At the HSE06 level, orthorhombic Cu2SiS3 in Cmc21 ((001)-plane biaxial strain: -3%, cell clamped out of plane) (remark: without LO-TO splitting) shows a highest zone-center phonon of 604 cm⁻¹. According to r2SCAN, trigonal BaCa2P2 in P-3m1 (+3% [11-20] uniaxial strain) (remark: without LO-TO splitting) has a highest zone-center phonon of 244 cm⁻¹. According to PET-OMAD-S (machine-learned potential), hexagonal CaAuAs in P63mc (remark: without LO-TO splitting) has a highest zone-center phonon of 221 cm⁻¹. According to SevenNet-l3i5 (machine-learned potential), MgNbRuNi in F-43m (remark: without LO-TO splitting) has a highest zone-center phonon of 313 cm⁻¹.